DFT results

With DD-RSH-CAM, we obtain for Ba2Sc2O5 [C2/m] (on the lattice of Ba2In2O5) a calculated smallest direct gap of 6.705 eV.
Calculations on CoH6Y [R-3m, rhombohedral] with r2SCAN0 yield a calculated smallest direct gap of 4.571 eV.
With r2SCAN+rVV10, we obtain for Ag2Al2SSe3 [C2, monoclinic] (+3.6% [100] uniaxial strain, lateral dimensions fixed) a calculated smallest direct gap of 1.806 eV.
With r2SCANh, we obtain for F2O6P2Te [P-3, trigonal] ((0001) biaxial strain, ε_∥ = +1%, ε_⊥ = 0) a calculated smallest direct gap of 4.957 eV.